First-principles data

| Formula | Case | Method | Remark | Change in electron Schottky barrier height on polarization reversal (P away from minus toward the electrode) [eV] |
|---|---|---|---|---|
| metal-ferroelectric-metal stack of (001)-oriented Pca2_1 Hf₀.₅Zr₀.₅O₂ and Si-terminated CoSi₂(001) at zero bias | 8 cation planes thick, ordered alloy, fluorite-type CoSi2 strained to fit the film, abrupt single-domain model, polarization counted from cubic fluorite, with 1 O removed for each outermost cation at its top interface, at the bottom electrode | PBEsol on r²SCAN+rVV10 geometries | the same calculation in r2SCAN+rVV10 missed its lab check; the electrode is strained by up to 5.1%; includes any change in the interface's bonding | -0.22 |
| a shorted capacitor of polar (Pca21) Hf0.5Zr0.5O2 (001) between W(110) electrodes | 8 cation planes thick, ordered alloy, bcc W strained to fit the film, abrupt single-domain model, polarization counted from cubic fluorite, with 1/2 H added for each outermost cation at its top interface, at the bottom electrode | TASK on r²SCAN+rVV10 geometries | the same calculation in r2SCAN+rVV10 missed its lab check; includes any change in the interface's bonding | -0.35 |
| shorted metal-ferroelectric-metal structure of Pca2_1 Hf₀.₅Zr₀.₅O₂(001) with Mo(110) as top and bottom electrodes | 8 cation planes thick, ordered alloy, bcc Mo strained to fit the film, abrupt single-domain model, polarization counted from cubic fluorite, with 1/2 N added for each outermost cation at its top interface, at the top electrode | LDA on r²SCAN+rVV10 geometries | the same calculation in r2SCAN+rVV10 missed its lab check; includes any change in the interface's bonding | -0.08 |
| (001)-oriented polar orthorhombic Hf₀.₅Zr₀.₅O₂ (space group Pca2_1) between short-circuited titanium-terminated TiN(111) electrodes | 8 cation planes thick, ordered alloy, rock-salt TiN strained to fit the film, abrupt single-domain model, polarization counted from cubic fluorite, with 1/2 N added for each outermost cation at its top interface, at the top electrode | PBEsol on r²SCAN+rVV10 geometries | the same calculation in r2SCAN+rVV10 missed its lab check; a band edge is near the Fermi level in r2SCAN+rVV10, so carriers may spill into the film; includes any change in the interface's bonding | 0.68 |
| shorted SrRuO₃(001)/BaTiO₃(001)/SrRuO₃(001) MFM stack (tetragonal P4mm ferroelectric, RuO₂ electrode termination) | 17 cation planes thick, ending in BaO, cubic perovskite SrRuO3 strained to fit the film, abrupt single-domain model, with Ca in place of all the outermost cations at its top interface, at the bottom electrode | PBEsol with a finer k-mesh on r²SCAN+rVV10 geometries | the same calculation in r2SCAN+rVV10 missed its lab check; sensitive to spin; a band edge may be pinned at the Fermi level; a band edge is near the Fermi level in r2SCAN+rVV10, so carriers may spill into the film; includes any change in the interface's bonding | 0.73 |